According to r2SCAN, Co2Be9Al (P-4m2) has an Allen-Dynes logarithmic average frequency ω$_{ln}$ calculated with the r2SCAN functional of 45.0 meV and a λ⟨ω²⟩ (r2SCAN) of 731 meV².

According to r2SCAN, Ra4Pb3Sn (Pmm2) has an Allen-Dynes logarithmic average frequency ω$_{ln}$ calculated with the r2SCAN functional of 6.5 meV and an electron–phonon coupling constant times mean square phonon energy of 12 meV².

According to r2SCAN, ZrHgCd$_2$ (P4/mmm, no. 123) has an Allen-Dynes logarithmic average frequency ω$_{ln}$ calculated with the r2SCAN functional of 9.9 meV, a r2SCAN London penetration depth λ$_L$ in the clean limit of 52 nm, a ξ$_{clean}$ (r²SCAN) of 1140 nm, a λ⟨ω²⟩ (r2SCAN) of 65 meV² and a pair-breaking current density in the absence of defects of 3 MA/cm².

At the r2SCAN level, ZrTi$_2$Nb$_4$In (P4/mmm, no. 123) shows an Allen-Dynes logarithmic average frequency ω$_{ln}$ calculated with the r2SCAN functional of 15.1 meV, a r2SCAN London penetration depth λ$_L$ in the clean limit of 61 nm, a ξ$_{clean}$ (r²SCAN) of 28 nm, a r2SCAN superconducting gap anisotropy on the Fermi surface of 43 % and a λ⟨ω²⟩ (r2SCAN) of 278 meV².